Calculated properties

Within SG4, Zn2PSb2As (Cc) (remark: doubtful: it includes the strain energy of another functional's geometry) is found to have an energy of mixing from Zn2PSb3 and Zn2PAs3 in the Cmc21 structure of -4.228 meV/atom.
Within hybrid DFT (HSE06), the Al_Fe defect in orthorhombic iron tetraboride (1 in 8) is found to have a density of states within about 0.4 eV of the Fermi level of 0.156 states/eV per atom.
The Ni_Pt^{0} defect (next to 4 Fe, 4 Ni and 4 Pt) in Fe2Pt3Ni3 (F222) (32-atom cell, from the pure elements) was studied in vdW-DF2 (remark: doubtful: it includes the strain energy of another functional's geometry), where its formation energy equals -0.56 eV.
Within DFT (PBEsol), LaAuS2 (R-3m) is found to have a volume of 30.5 Å³ per atom.
Within DFT (r2SCAN), the (0 0 1) Co4Ni5 surface (I4/mmm) (3.5 Å film) is found to have a work function of 4.75 eV.
Within hybrid DFT (HSE06), Fr2NiH4 (I4/mmm) is found to have a formation energy of -0.22 eV per atom.
The Pt_Rh^{0} defect in Mg3RhPt2In3 (P31m) (54-atom cell, from the pure elements) was studied in PET-OMAD-S (machine-learned potential), where its formation energy equals -0.24 eV.
The Br_Se defect (site 2 of 2) in Ca5MnSe6 (C2/m) (1 in 18) was studied in DFT (r2SCAN) (remark: doubtful: the moment doesn't fit the electron count, so bands are partly filled on this k-mesh), where its net spin moment of the cell equals 14.2 μB and its largest spin moment on one atom equals 4.580 μB.
Within DFT (PBEsol), KNi2TeSe (Cmcm) is found to have a formation energy of -0.46 eV per atom.
The Va_Fe^{0} defect in ZrFe4P2 (P42/mnm) (28-atom cell, from the pure elements) was studied in hybrid DFT (HSE06) (remark: doubtful: it includes the strain energy of another functional's geometry), where its formation energy equals 0.86 eV.
A free-standing 2D crystal of lutetium oxybromide (LuOBr) (R-3m) (2 layers) was studied in rVV10, where its hole mass (harmonic mean over directions) equals 1.161 m_e.
The S_O defect (site 7 of 8) in SrZrP2O8 (P-1) (1 in 32) was studied in SevenNet-0 (machine-learned potential), where its substitution energy equals 3.58 eV.